| formula | symmetry | functional | m$_h$* (harmonic average over directions) [m0] |
|---|---|---|---|
| AgBiO2 | C2/m | TPSS | 1.647 |